DFT results

beta-CuNb2O6 | r2SCAN+U | minimum optical vibrational frequency: 66 1/cm
orthorhombic Pd6Ag5Ga (space group Immm) | r2SCAN | elastic shear modulus: 29 GPa | Young's modulus: 82 GPa
rhombohedral Sc2Mg3Ag3 (space group R3m) | r2SCAN | calculated VBM–CBM gap: 0.0 eV
orthorhombic BaBi2Nb2O9 (space group Cmc2_1) | HSEsol (remark: without LO-TO splitting) | highest Γ-point phonon frequency: 915 1/cm
cubic La3YO6 (space group Ia-3) | HSE06 | calculated VBM–CBM gap: 4.5 eV
Ga3AsTeSe2 (space group Cm) | HSE06 | calculated VBM–CBM gap: 0.8 eV
Mg4In5Al (space group P4/m), (121) surface | r2SCAN | γ_surf: 0.5 J m⁻²
In4AsP3 (space group Amm2) | r2SCAN+rVV10 | largest principal value of the r2SCAN BTE lattice thermal conductivity tensor at 300 K: 37.14 W m-1 K-1 | increase in lattice thermal conductivity on isotopic purification at 300 K (dispersion-corrected r2SCAN): 0.36 %
tetragonal AgMg2InTe4 (space group I-42m) | full matrix elements in PBEsol, on HSE06's bands | mobility of electrons from a full-matrix-element calculation: 770 cm2/V·s
trigonal SrCd2P2 (space group P-3m1) | r2SCAN | calculated Kane energy EP of the lowest direct interband transition: 6.52 eV
monoclinic CaV2(PO4)2F2 (space group C2), temperature: 300 | HSE06 | relative contribution of four-phonon processes to the scattering of heat-carrying modes at 300 K, from the Boltzmann transport equation with HSE06: 18.4 % | phonon mean free path at 50% cumulative lattice thermal conductivity at 300 K (BTE, HSE06): 1.6 nm
Ca2V2O7 (space group P-1) | r2SCAN | minimum energy spacing between the highest and second-highest valence bands near the band edge: 0.07 eV | lowest hole effective mass in any crystal direction: 5.43 m₀ | hole effective mass in the heaviest direction: 12.74 m₀ | energy separation between the VBM and the opposite-spin valence band edge: 0.00 eV | vertical energy spacing from the valence band edge to the next band below: 0.21 eV
hexagonal BaC6 (space group P6_3/mmc) | r2SCAN | elastic shear modulus: 95 GPa | Young's modulus: 234 GPa
tetragonal Nb4CoSi (space group P4/mcc), (100) surface plane, no spin | r2SCAN | work function: 4.3 eV
tetragonal AgCuZnSiTe4 (space group I-4), (110) surface plane | r2SCAN+rVV10 | γ_surf: 0.6 J m⁻²
monoclinic ZnSiAsP (space group Cc) | r2SCAN+rVV10 | incompressibility: 88 GPa
cubic Nd3Lu (space group Pm-3m) | r2SCAN | relative spread of the superconducting gap Δk across the Fermi surface in r2SCAN: 26 % | r2SCAN superconducting coherence length in the clean limit: 71 nm | clean-limit London penetration depth (r2SCAN): 68 nm | r2SCAN product λ⟨ω²⟩ of EPC constant and mean square phonon frequency: 60 meV² | ωln: 7.4 meV
tetragonal ZrNbN2 (space group P4/mmm) | r2SCAN, for the best-conducting or the mean polarisation (remark: above a zero of ε1 at 3.59 eV that is too damped to count) | first plasmon energy Ep (best-conducting or mean polarisation): 15.63 eV
TiNb3O6 (space group R-3) | derived from AMSET without the carriers' screening of phonons (r2SCAN's bands fitted to HSE06's, with spin-orbit coupling), and from the phonons' Boltzmann equation (r2SCAN+U) | ZT_max (p-type, T = 900 K, κph scaled from 300 K): 0.073
LiZnPO4 (space group Pna21) | r2SCAN | density: 3.35 g cm⁻³ | energy above the convex hull of competing phases: -21 meV atom⁻¹ | atomisation energy per atom: 4.86 eV/atom
YMgIn (space group P-62m) | r2SCAN | elastic shear modulus: 45 GPa | Young's modulus: 107 GPa
tetragonal PbSc4Se3 (space group I4/mmm) | the bands' velocities (r2SCAN, with PBEsol's spin-orbit correction) | bare plasma frequency from the r2SCAN functional, after any correction for spin-orbit effects: 3.70 eV
C15 ZrCo2 | r2SCAN | density: 8.29 g cm⁻³ | energy above the convex hull of competing phases: 34 meV atom⁻¹ | atomisation energy per atom: 5.26 eV/atom | density of states at the Fermi level: 0.63 per eV per atom; vs measured: density 8.46 g/cm³
perovskite LuGaO3 (space group Pnma) | r2SCANh | calculated smallest direct band-gap energy Eg,dir: 5.71 eV | calculated Eg^SOC: 5.68 eV | density: 9.18 g cm⁻³ | energy above the convex hull of competing phases: 34 meV atom⁻¹; vs measured: LuGaO3 (phase not stated): density 8.8 g/cm³
tetragonal AgHg2AlS4 (space group I-4) | r2SCAN+rVV10 | elastic shear modulus: 16 GPa | Young's modulus: 44 GPa
cubic Ta2Co6B (space group Fm-3m) | r2SCAN | density: 12.05 g cm⁻³ | energy above the convex hull of competing phases: 89 meV atom⁻¹ | atomisation energy per atom: 5.77 eV/atom | density of states at the Fermi level: 0.47 per eV per atom
ferroelectric LiNbO3 (space group R3c), (11-20) surface plane | r2SCAN | γ_surf: 1.2 J m⁻²
tetragonal BaLaO (space group P4/nmm) | PBEsol | enthalpy of formation: -1.9 eV/atom
monoclinic SnSiTe2 (space group Pm), temperature: 300, mass of: Si, mass: 72.6 | Boltzmann equation in r2SCAN+rVV10, with Si's mass set to 72.6 | Tr(κph)/3 at T = 300 K from the phonon Boltzmann equation at the r2SCAN level, with one atomic species assigned a different mass: 1.94 W m-1 K-1 | lattice thermal conductivity along the most conductive direction at 300 K (BTE, r2SCAN, atomic mass of one element changed): 2.48 W m-1 K-1 | lattice thermal conductivity along the least conductive direction at 300 K (BTE, r2SCAN, one element's atomic mass modified): 1.53 W m-1 K-1 | κL,max/κL,min at 300 K (r²SCAN, BTE, mass of one element modified): 1.62 | r2SCAN BTE isotope-pure κph at T = 300 K, averaged over directions, with one element assigned a different mass: 1.95 W m-1 K-1 | mean relative phonon linewidth at 300 K (BTE, r2SCAN, one element's mass changed): 3.52 %
orthorhombic Tl2Cu2SnTe4 (space group Ibam) | r2SCAN | calculated VBM–CBM gap: 0.0 eV
triclinic La2B4O9 (space group P-1), (10-1) surface plane | r2SCAN+rVV10 | VBM depth below vacuum: 7.1 eV
ruarsite (RuAsS) (space group P21/c) | r2SCAN with independent particles and HSE06's gap | polarization anisotropy of the absorption onset: 0.13 eV | electronic contribution to the relative permittivity at the independent-particle level: 14.87 | theoretical maximum solar cell efficiency for a film 500 nm thick: 15.6 % | abs. coeff. (589 nm): 5.76 per μm